{"compound": "monoclinic intermetallic Pd4Pt2Sn", "space_group": "C2/m, No. 12", "method": "HSE06", "calculated band gap [eV]": 0.00}
{"compound": "orthorhombic MgPoO3", "space_group": "Pnma, No. 62", "method": "HSE06", "calculated band gap [eV]": 4.22}
{"compound": "KCuAl2Cl8", "space_group": "R-3", "method": "HSE06", "calculated band gap [eV]": 4.46}
{"compound": "monoclinic sodium plutonium vanadium selenide Na3Pu2VSe6", "space_group": "C2/m, No. 12", "method": "HSE06", "calculated band gap [eV]": 0.80}
{"compound": "orthorhombic lanthanum copper oxide LaCuO3", "space_group": "Pnma, No. 62", "method": "HSE06", "calculated band gap [eV]": 1.68}
{"compound": "monoclinic TlHSO4", "space_group": "P21/m, No. 11", "method": "HSE06", "calculated band gap [eV]": 5.86}
{"compound": "monoclinic tantalum niobium ruthenium antimonide TaNbRu2Sb2", "space_group": "Pm, No. 6", "method": "HSE06", "calculated band gap [eV]": 1.10}
{"compound": "tetragonal Zr6C2N", "space_group": "P42/mnm, No. 136", "method": "r²SCAN", "calculated band gap [eV]": 0.00}
{"compound": "monoclinic bismuth titanium tungsten oxide BiTiWO6", "space_group": "C2, No. 5", "method": "HSE06", "calculated band gap [eV]": 0.86}
{"compound": "orthorhombic indium iridium sulfide In10IrS10", "space_group": "Pbam, No. 55", "method": "r²SCAN+rVV10", "calculated band gap [eV]": 0.00}
{"compound": "hexagonal intermetallic Lu5Tl3", "space_group": "P63/mcm, No. 193", "method": "r²SCAN", "calculated band gap [eV]": 0.00}
{"compound": "monoclinic lanthanum cerium neodymium nitride La3CeNd2N6", "space_group": "C2/m, No. 12", "method": "r²SCAN", "remark": "4f levels left out", "calculated band gap [eV]": 0.00}
{"compound": "triclinic UHBr6", "space_group": "P-1, No. 2", "method": "HSE06", "calculated band gap [eV]": 2.73}
{"compound": "C4H8N10O4", "space_group": "P21/c", "method": "HSE06", "calculated band gap [eV]": 5.14}
{"compound": "C12H12N4S2", "space_group": "P21/c", "method": "r²SCAN+rVV10", "calculated band gap [eV]": 2.97}
{"compound": "tavorite-type basic ferric sulfate", "method": "HSE06", "calculated band gap [eV]": 3.80}
{"compound": "Cu6ScO8", "space_group": "Fm-3m", "method": "HSE06", "calculated band gap [eV]": 0.00}
{"compound": "orthorhombic InI2 (indium diiodide)", "space_group": "Pnna, No. 52", "method": "HSE06", "calculated band gap [eV]": 2.21}
{"compound": "monoclinic platinum vanadium sulfide PtV2S6", "space_group": "C2/m, No. 12", "method": "HSE06", "calculated band gap [eV]": 0.00}
{"compound": "Sb2TeCl", "space_group": "R-3m", "method": "HSE06", "calculated band gap [eV]": 0.15}
{"compound": "cubic yttrium iron arsenide YFe4As12", "space_group": "Im-3, No. 204", "method": "r²SCAN", "calculated band gap [eV]": 0.00}
{"compound": "FePt4CuGa2", "space_group": "P4/mmm", "method": "r²SCAN", "calculated band gap [eV]": 0.00}
{"compound": "cubic In2Si2O7 (indium disilicate)", "space_group": "Fd-3m, No. 227", "method": "HSE06", "calculated band gap [eV]": 3.71}
{"compound": "Rb3Hg2Br5Cl2", "space_group": "I4/mmm", "method": "r²SCAN+rVV10", "calculated band gap [eV]": 0.29}
{"compound": "monoclinic barium rhodium silicide BaRh2Si2", "space_group": "P21/c, No. 14", "method": "HSE06", "calculated band gap [eV]": 0.00}
{"compound": "monoclinic thallium mercury neptunium bromide Tl2HgNpBr8", "space_group": "P2/m, No. 10", "method": "HSE06", "calculated band gap [eV]": 2.32}
{"compound": "tetragonal erbium nickel boride ErNiB4", "space_group": "I4/mmm, No. 139", "method": "r²SCAN", "remark": "4f levels left out", "calculated band gap [eV]": 0.00}
{"compound": "monoclinic Rb2ZnPH", "space_group": "P21/m, No. 11", "method": "HSE06", "calculated band gap [eV]": 2.54}
{"compound": "CsHoCdTe3", "space_group": "Cmcm", "method": "HSE06", "remark": "4f levels left out", "calculated band gap [eV]": 2.19}
{"compound": "Y10Ga3Sb3", "space_group": "P-62m", "method": "r²SCAN", "calculated band gap [eV]": 0.00}
{"compound": "Cs(NH3)NH2", "space_group": "Pnma", "method": "HSE06", "calculated band gap [eV]": 3.93}
{"compound": "orthorhombic Rb3BrCl6", "space_group": "Pbam, No. 55", "method": "r²SCAN+rVV10", "calculated band gap [eV]": 2.01}